Calculated properties

| crystal | symmetry | case | theory | result |
|---|---|---|---|---|
| Ga2Mn2Si | - | (0001) surface slab, about 10 Å thick (on the ordered crystal's own axes) | HSE06 | computed energy band gap 0.0 eV |
| tetragonal In2AgAu9 | P4/mmm, #123 | Va_Au× center (site 3 of 4), 24-atom cell | r²SCAN | mean outward displacement of first-shell atoms from the defect site -0.038 Å; max. displacement of host atoms 0.063 Å |